Calculated properties

| Formula | Space group | System | Functional | Density of states within about 0.2 eV of the Fermi level [states/eV per atom] |
|---|---|---|---|---|
| CMoW | P3m1 | (11-20) surface plane, slab thickness = 6.1 Å | WC | 0.823 |